Simulation summary

gas-phase dipolar dissociation e⁻ + TaCl5(OH2) → TaCl5⁻ + H2O⁺ + e⁻ by r2SCAN-D4//ωB97X-D3(BJ) (remark: not checked against measurements) → thermochemical reaction threshold ΔE(0 K) 10.73 eV
gas-phase ion-pair formation e⁻ + SnH2Me2 → SnH2Me⁺ + CH3⁻ + e⁻ by r2SCAN-D4//ωB97X-D3(BJ) (remark: not checked against measurements) → thermochemical reaction threshold ΔE(0 K) 10.03 eV
the gas-phase dissociative ionization e⁻ + S(OH)(OiPr) → S(OH) + OiPr⁺ (rearranged) + 2 e⁻ by B2GP-PLYP-D3(BJ)//ωB97X-D3(BJ) (remark: not checked against measurements) → thermochemical reaction threshold ΔE(0 K) 8.36 eV
the gas-phase dissociative electron attachment e⁻ + BCl2(OtBu) → BCl2⁻ + OtBu by PBE0-D3(BJ)//ωB97X-D3(BJ) (remark: not checked against measurements) → thermochemical reaction threshold ΔE(0 K) 4.44 eV
gas-phase dissociative ionization e⁻ + SnMe2F2 → SnMe2F⁺ + F + 2 e⁻ by ωB97M-V//ωB97X-D3(BJ) (remark: not checked against measurements) → thermochemical reaction threshold ΔE(0 K) 12.26 eV
gas-phase dissociative electron attachment e⁻ + Sn(OH)(dmamp) → Sn(dmamp) + OH⁻, dmamp: 1-dimethylamino-2-methyl-2-propoxo by B2GP-PLYP-D3(BJ)//ωB97X-D3(BJ) (remark: not checked against measurements) → thermochemical reaction threshold ΔE(0 K) 2.44 eV
the gas-phase ion-pair formation e⁻ + CoCl2(NH2) → CoCl(NH2)⁺ + Cl⁻ + e⁻ by PBE0-D3(BJ)//ωB97X-D3(BJ) (remark: not checked against measurements; a ground state's spin is unsure) → thermochemical reaction threshold ΔE(0 K) 7.91 eV
dissociative electron ionisation of an isolated W(C2H4)(CO)4 molecule into W(C2H4)(CO)3⁺, neutral CO and 2 outgoing electrons by r2SCAN-D4//ωB97X-D3(BJ) (remark: not checked against measurements) → thermochemical reaction threshold ΔE(0 K) 9.91 eV
gas-phase dissociative electron attachment e⁻ + SiMe3 → SiMe2⁻ + CH3 by ωB97M-V//ωB97X-D3(BJ) (remark: not checked against measurements) → thermochemical reaction threshold ΔE(0 K) 2.25 eV
process e⁻ + PH(OH) → PH⁻ + OH (DEA, gas phase) by PBE0-D3(BJ)//ωB97X-D3(BJ) (remark: not checked against measurements) → thermochemical reaction threshold ΔE(0 K) 2.78 eV
gas-phase dissociative ionization e⁻ + MgCl(NHMe) → MgCl + NHMe⁺ (rearranged) + 2 e⁻ by r2SCAN-D4//ωB97X-D3(BJ) (remark: not checked against measurements) → thermochemical reaction threshold ΔE(0 K) 9.04 eV
the gas-phase ion-pair formation e⁻ + FeI2(CO)4 → FeI2(CO)3⁻ + CO⁺ + e⁻ by ωB97M-V//ωB97X-D3(BJ) (remark: not checked against measurements; far from the other functionals) → thermochemical reaction threshold ΔE(0 K) 12.10 eV
gas-phase negative ion formation via e⁻ + SiClBrI → SiClI + Br⁻ by ωB97M-V//ωB97X-D3(BJ) (remark: not checked against measurements) → thermochemical reaction threshold ΔE(0 K) -1.19 eV
PtI(g) + e⁻ → Pt⁻(g) + I(g) by PBE0-D3(BJ)//ωB97X-D3(BJ) (remark: not checked against measurements; includes a large, rough spin-orbit shift) → thermochemical reaction threshold ΔE(0 K) 0.69 eV
dissociative electron ionisation of an isolated Rh(CO)2 molecule into Rh(CO)⁺, neutral CO and 2 outgoing electrons by CCSD(T)//ωB97X-D3(BJ) (remark: not checked against measurements; a large triples correction) → thermochemical reaction threshold ΔE(0 K) 9.34 eV
gas-phase electron-impact dissociative ionization SiOF2 + e⁻ → O⁺ + SiF2 + 2e⁻ by r2SCAN-D4//ωB97X-D3(BJ) (remark: not checked against measurements) → thermochemical reaction threshold ΔE(0 K) 19.11 eV
the gas-phase dissociative electron attachment e⁻ + PHCl2 → PCl2⁻ + H by r2SCAN-D4//ωB97X-D3(BJ) (remark: not checked against measurements) → thermochemical reaction threshold ΔE(0 K) 1.47 eV
gas-phase dissociative electron attachment e⁻ + RhMe(CO)2 → Rh(CO)2⁻ + CH3 by B2GP-PLYP-D3(BJ)//ωB97X-D3(BJ) (remark: not checked against measurements) → thermochemical reaction threshold ΔE(0 K) -0.25 eV
gas-phase electron-impact dissociative ionization InOBr + e⁻ → O⁺ + InBr + 2e⁻ by B2GP-PLYP-D3(BJ)//ωB97X-D3(BJ) (remark: not checked against measurements) → thermochemical reaction threshold ΔE(0 K) 15.89 eV
gas-phase ion-pair formation e⁻ + ZrCl4(NHMe2) → ZrCl4⁻ + HNMe2⁺ + e⁻ by B2GP-PLYP-D3(BJ)//ωB97X-D3(BJ) (remark: not checked against measurements) → thermochemical reaction threshold ΔE(0 K) 7.82 eV
gas-phase dissociative electron attachment e⁻ + Mo(NtBu)2F2 → Mo(NtBu)F2⁻ + NtBu by r2SCAN-D4//ωB97X-D3(BJ) (remark: not checked against measurements) → thermochemical reaction threshold ΔE(0 K) 3.52 eV
gas-phase electron-impact dissociative ionization C2H5 + e⁻ → H⁺ + C2H4 + 2e⁻, parent molecule: ethyl radical by CCSD(T)//ωB97X-D3(BJ) (remark: not checked against measurements) → thermochemical reaction threshold ΔE(0 K) 15.10 eV
dissociative electron ionisation of an isolated TiCl3(OCH2CF3) molecule into TiCl3⁺, neutral OCH2CF3 and 2 outgoing electrons by r2SCAN-D4//ωB97X-D3(BJ) (remark: not checked against measurements) → thermochemical reaction threshold ΔE(0 K) 12.80 eV
the gas-phase dissociative electron attachment e⁻ + SiF(NH2) → Si(NH2) + F⁻ by CCSD(T)//ωB97X-D3(BJ) (remark: not checked against measurements) → thermochemical reaction threshold ΔE(0 K) 2.99 eV